Computed values

formula, symmetry, system, theory, calculated widest gap in the density of states around EF [eV], calculated energy gap between occupied and unoccupied states [eV]
Pb6SSe2Te3, P3m1, "Ga substituting for Pb (site 1 of 6), 1 in 18", LDA, 0.383, 0.000
ThOI2, R3m, "neutral O-site vacancy, supercell of 28 atoms", TPSSh, 1.419, 0.992